Calculated properties

Bi1 Sb1 Te3 (P2/m), W at an interstitial site (W(i)), an ordered alloy | r²SCAN+rVV10 with HSE06 band edges (remark: an unsure finite-size correction; a lower state may be missing; spin-orbit coupling matters here, and is left out; less sure for a partly filled d or f shell; a charge may not be stable; this method missed its lab check) | (3+/2+) triple donor level above the valence band 0.27 eV | (3+/2+) triple donor level below the conduction band 0.34 eV
orthorhombic Sb2Se3 (Pnma), interstitial Ru | DD-RSH-CAM (remark: a lower state may be missing; less sure for a partly filled d or f shell; this method missed its lab check) | (2+/2−) transition level above the valence band 1.04 eV | (2+/2−) transition level below the conduction band 0.33 eV
magnesium aluminate spinel, Ti-on-Mg substitution (Ti(Mg)) | G0W0@r²SCAN + r²SCAN relaxation energies (remark: less sure for a partly filled d or f shell; the host's gap may be too narrow; not converged with the cell's size; not checked against measurements) | (2+/1+) double donor level above the valence band 4.33 eV
β-gallium oxide (C2/m), defect pair of a N-on-O substitution and a Zr-on-Ga substitution (N(O)–Zr(Ga)), in its lowest form at each charge | HSE (remark: the pair may not be bound; its two charges lie on unlike sites or axes; not checked against measurements) | (1+/0) donor level above the valence band 1.70 eV | d(ET − EV)/dp, +1/0 level 3 meV/GPa | pressure coefficient of the energy separation from the (+1/0) level up to the CBM 43 meV/GPa
trigonal yttrium oxyfluoride, Cd-on-Y substitution (Cd(Y)) | HSE (remark: a charge may not be stable; the carriers may be the host's own; the host's gap may be too narrow; not checked against measurements) | (3−/4−) transition level above the valence band 6.62 eV | (3−/4−) transition level below the conduction band 0.01 eV
m-hafnium oxide, defect pair of a Sn-on-Hf substitution and H at an interstitial site (Sn(Hf)–H(i)), net spin 1 μB at charge 0 and 0 μB at charge -1, in a metastable form at charge 0 | DD-r²SCAN (remark: one charge is never the lowest (negative U); it has rearranged away from the named sites) | (0/1−) acceptor level above the valence band 3.15 eV | (0/1−) acceptor level below the conduction band 3.43 eV
zircon-type ZrSiO4, C-on-O substitution (C(O)) | HSE (remark: an unsure finite-size correction; the host's gap may be too narrow) | (6+/4+) transition level above the valence band 1.50 eV | (6+/4+) transition level below the conduction band 4.96 eV
cubic yttrium oxide (Ia-3), vanadium-on-Y substitution, in its lowest form at each charge | HSE (remark: not checked against measurements) | (0/1−) acceptor level above the valence band 4.12 eV | d(ET − EV)/dp, 0/-1 level 46 meV/GPa | pressure coefficient of the energy separation from the (0/-1) level up to the CBM -17 meV/GPa
gallium arsenide (GaAs), defect pair of a N-on-As substitution and the As vacancy (N(As)–V(As)), net spin 0 μB at charge +1 and 1 μB at charge 0 | r²SCAN (remark: one charge is never the lowest (negative U); this method missed its lab check) | (1+/0) donor level above the valence band 0.54 eV | (1+/0) donor level below the conduction band 0.42 eV
HfZrO4 (Pc), Si on Hf's site, net spin 1 μB at charge -1 and 0 μB at charge -2 | HISS (remark: this method missed its lab check) | (1−/2−) double acceptor level above the valence band 5.78 eV | (1−/2−) double acceptor level below the conduction band 0.72 eV
tetragonal perovskite barium titanate, As-on-O substitution (As(O)), on the 1b site with 2 Ti neighbours at a mean 2.05 Å | r²SCAN with HSE06 band edges (remark: the perfect host is probably unstable at 0 K; an unsure finite-size correction; the host's gap is unsure; this method missed its lab check) | (7+/5+) transition level above the valence band 0.95 eV | (7+/5+) transition level below the conduction band 2.36 eV
α-calcium fluoride, Re-on-Ca substitution (Re(Ca)) | r²SCAN with HSE06 band edges (remark: spin-orbit coupling matters here, and is left out; less sure for a partly filled d or f shell; the host's gap may be too narrow) | (1−/2−) double acceptor level above the valence band 7.53 eV | (1−/2−) double acceptor level below the conduction band 1.92 eV